Computed values

When one H2O molecule in amorphous As2Se3 (at one cell's bottleneck, centred 2.43 Å from the nearest atom of the undisturbed glass, closest contact H to Se 2.66 Å, at the transition state) is calculated with r²SCAN+rVV10 (remark: a learned potential made the glass; a lower path may be missing), the Bader charge of the molecule is -0.03 e, the longest bond length in the molecule is 0.975 Å, the largest displacement of an atom of the glass is 0.69 Å and the strain energy of the glass is 0.33 eV.
We ran r²SCAN+rVV10 on one NH3 molecule in glassy GeSe2 (at the transition state in the bottleneck of one simulation cell, centered 2.26 Å from the nearest atom of the unperturbed glass, shortest contact H···Se 2.66 Å) (remark: a learned potential made the glass; one of the path's saddles is unconfirmed, so the barrier may be too low; a lower path may be missing) and found that its Bader charge of the molecule is 0.00 e, its longest bond length in the molecule is 1.020 Å, its largest displacement of an atom of the glass is 0.92 Å and its strain energy of the glass is 0.37 eV.
When one triplet O2 molecule in amorphous HfAl2O5 (at one cell's lowest site, centred 0.75 Å from the nearest atom of the undisturbed glass, closest contact O to Al 2.02 Å, at rest) is calculated with r²SCAN+rVV10 (remark: a learned potential made the glass; bonds of the glass change; the search can miss sites where the gas takes an electron or reacts; the gas is partly an ion, which semilocal DFT favours; some of the gas's spin passes to the glass), the Bader charge of the molecule is -0.87 e, the share of the free molecule's spin that stays on it is 0.47, the bond length in the molecule is 1.335 Å, the largest displacement of an atom of the glass is 2.88 Å, the strain energy of the glass is 2.23 eV and the strain energy that stays once the gas is removed is 0.14 eV.
When one N2 molecule in amorphous Hf2Si2O5N2 (at one cell's lowest site, centred 3.06 Å from the nearest atom of the undisturbed glass, closest contact N to Hf 2.63 Å, at rest) is calculated with r²SCAN+rVV10 (remark: a learned potential made the glass), the Bader charge of the molecule is -0.03 e, the bond length in the molecule is 1.112 Å, the largest displacement of an atom of the glass is 0.06 Å and the strain energy of the glass is 0.02 eV.
We ran r²SCAN+rVV10 on one HF molecule in amorphous GeS2 (at one cell's bottleneck, in a ring of 8 Ge and 8 S atoms, centred 2.41 Å from the nearest atom of the undisturbed glass, closest contact H to S 1.97 Å, at the transition state) (remark: a learned potential made the glass) and found that its Bader charge of the molecule is -0.09 e, its bond length in the molecule is 0.959 Å, its largest displacement of an atom of the glass is 0.51 Å and its strain energy of the glass is 0.21 eV.
When one NH3 molecule in glassy TiSi2O6 (lowest-energy interstitial site of one cell, centre 2.3 Å from the nearest pristine host atom, shortest contact with the host H···O 1.78 Å, static configuration) is calculated with r²SCAN+rVV10 (remark: a learned potential made the glass; bonds of the glass change; counted from a lower form of the glass), the Bader charge of the molecule is 0.09 e, the longest bond length in the molecule is 1.027 Å, the largest displacement of an atom of the glass is 0.60 Å and the strain energy of the glass is 0.55 eV.
When one NO molecule in amorphous SiBCN network in which 8% of the atoms are hydrogen (simulation cell Si28B24N54C8H10) (static geometry at the minimum-energy site of one simulation cell, centre 2.88 Å from the closest atom of the guest-free glass, closest contact N···N = 2.73 Å) is calculated with r²SCAN+rVV10 (remark: the glass is a bond-switching model; bonds of the glass change; the search can miss sites where the gas takes an electron or reacts; for the intact gas, which may also react with the glass; counted from a lower form of the glass), the Bader charge of the molecule is -0.07 e, the share of the free molecule's spin that stays on it is 0.96, the bond length in the molecule is 1.166 Å, the largest displacement of an atom of the glass is 0.75 Å and the strain energy of the glass is 0.02 eV.
We ran r²SCAN+rVV10 on one N2 molecule in glassy Y2Si2O7 (at one cell's bottleneck, in a ring of 2 Y, 3 Si and 5 O atoms, centred 1.1 Å from the nearest atom of the undisturbed glass, closest contact N to O 2.23 Å, at the transition state) (remark: a learned potential made the glass; bonds of the glass change; a lower path may be missing) and found that its Bader charge of the molecule is -0.24 e, its bond length in the molecule is 1.114 Å, its largest displacement of an atom of the glass is 1.82 Å and its strain energy of the glass is 1.71 eV.
We ran r²SCAN+rVV10 on one H2 molecule in glassy CaMgSi2O6 (lowest-energy interstitial site of one cell, centre 2.4 Å from the nearest pristine host atom, shortest contact with the host H···O 2.18 Å, static configuration) (remark: a learned potential made the glass) and found that its Bader charge of the molecule is -0.01 e, its bond length in the molecule is 0.750 Å, its largest displacement of an atom of the glass is 0.20 Å and its strain energy of the glass is 0.05 eV.
We ran r²SCAN+rVV10 on one H2O molecule in glassy ZnSnO3 (lowest-energy interstitial site of one cell, centre 1.18 Å from the nearest pristine host atom, shortest contact with the host H···O 1.39 Å, static configuration) (remark: a learned potential made the glass; bonds of the glass change; for the intact gas, which may also react with the glass; the energy may include a settling of the glass) and found that its Bader charge of the molecule is 0.01 e, its longest bond length in the molecule is 1.055 Å, its largest displacement of an atom of the glass is 1.50 Å and its strain energy of the glass is 1.34 eV.
When one HCl molecule in hydrogenated amorphous silicon carbonitride (SiCN:H) with 21% H (modelled as Si46N32C26H28) (at one cell's bottleneck, in a ring of 10 Si, 6 C and 4 N atoms, centred 1.77 Å from the nearest atom of the undisturbed glass, closest contact H to H 1.42 Å, at the transition state) is calculated with r²SCAN+rVV10 (remark: the glass is a bond-switching model; for the intact gas, which may also react with the glass), the Bader charge of the molecule is -0.05 e, the bond length in the molecule is 1.314 Å, the largest displacement of an atom of the glass is 0.64 Å and the strain energy of the glass is 0.63 eV.